At the optB88-vdW level, ordered CdSe0.5Te0.5 (R3m) (remark: without LO-TO splitting) shows a top optical phonon of 175 cm-1.
According to MACE-MPA-0 (machine-learned potential), PbAs2Ta2O9 (I4/mmm) has a lowest optical phonon at the zone centre (negative if imaginary) of -291.1 cm⁻¹.
According to PBE, an isolated sheet of niobium sulfide (NbS2) has a density of states within about 0.2 eV of the Fermi level of 0.623 states/eV per atom.
At the PBEsol level, AuGaGeTe4 (Ama2) (remark: doubtful: it includes the strain energy of another functional's geometry) shows an energy relative to the I-4 order of 75.86 meV/atom.
At the r2SCAN+rVV10 level, HfSiC2 (R3m) (remark: doubtful) shows a hole mass (harmonic mean over directions) of 1.122 m_e.
According to PET-OMat-S (machine-learned potential), Ni2HgSn intermetallic (P-6m2) (remark: without LO-TO splitting) has a top optical phonon of 250 cm-1.
According to HSE06@PBE, barium yttrium tantalum fluoride (Ba2YTaF12) (C222) (+1% uniaxial strain along [010]) has a calculated smallest direct gap of 7.350 eV.
According to r2SCAN, LiZn intermetallic (Pm-3m) has a density of states within about 0.2 eV of the Fermi level of 0.282 states/eV per atom and a mean Fermi velocity of 11.50 10⁵ m/s.